Calculations on substitutional Sn on the Si site at the Si-core 90° Shockley partial in the basal plane of SiC in P6_3mc (4H polytype, Burgers vector 1/3⟨1-100⟩, line along ⟨11-20⟩, glide plane (0001), core structure: glide set, with the single-period reconstruction, one defect per 12.3 Å of line) with r2SCAN meta-GGA yield a distance between Sn and its closest neighboring atom at the core, charge 0 of 2.11 angstrom, a q_Löwdin(Sn) at the dislocation core, defect charge q = 0 of 1.09 e, a distance r from the core center, most stable site, charge state 0 of 2.4 angstrom and a ΔV/V (Voronoi) of its most favorable site in the clean core (q = 0) of 6.2 %.